Formula, Case, Theory, Remark, CBM depth below vacuum [eV]
InTe, "sheet, bilayer, parallel stacking, Te above a hollow site", PBE+D3(BJ), doubtful, 4.0
SnS2, "sheet, 2L, θ = 180°, S atop S", DFT-r2SCAN, -, 5.3
MoTe2, sheet, optB86b-vdW, -, 4.0
SbNbC2, "sheet, double layer, interlayer rotation 180°, Sb at the C top site", DFT (LDA), doubtful, 5.5
InS, "sheet, 2L, parallel orientation, S eclipsing S", PBEsol+D3, -, 4.9
WS2, "sheet, 2L, θ = 180°, S atop S", PBEsol0, -, 3.4
BP, "sheet, 180°-twisted bilayer with B in the hollow position", revTPSS, -, 4.2
MoSeTe, "sheet, two layers, turned 180°, Te over Se", DFT-r2SCAN, doubtful, 4.9